| compound | space group | case | functional | result |
|---|---|---|---|---|
| TiNb5Ta2C6 | Amm2 | - | HSEsol | density of states within about 0.4 eV of the Fermi energy 0.343 states/eV per atom; Ti$_{3}$TaC$_{3}$–Nb$_{3}$TaC$_{3}$ mixing energy (Cmcm endmembers as reference) -5.823 meV atom⁻¹ |
| HfRh6Si4 | P-6m2 | Ru substituting for Rh (5-fold site), 1 in 18 | r²SCAN+rVV10 | density of states within about 0.4 eV of the Fermi energy 0.381 states/eV per atom |
| rhombohedral Ca$_{4}$AuAg$_{2}$ | R$\bar{3}$m | Cu-for-Ag substitution (Cu$_{Ag}$), 1/8 substitution | HSE06 | density of states within about 0.4 eV of the Fermi energy 0.584 states/eV per atom |
| tetragonal YSc$_{3}$Cu$_{4}$ | P4/mmm | - | PBEsol | density of states within about 0.4 eV of the Fermi energy 0.815 states/eV per atom |